Simulation summary

When Pd2B (Pnnm) (-3.6% biaxial strain in the (100) plane, other dimensions held) is calculated with r²SCAN (remark: without LO-TO splitting), the top optical phonon is 643 cm-1.